Calculated properties

Vanadium diffusing interstitially in monoclinic hafnia (path: the lowest for long-range travel along one line, charge +2) was studied in DFT-HSE06 (remark: a rival form or path lies close; the supercell may bias an open shell's anisotropy; not checked against measurements), where its slope of the migration barrier with tensile biaxial strain in the (001) plane equals -123 meV/% and its slope of the migration barrier with tensile strain under uniaxial stress along [100] equals -114 meV/%.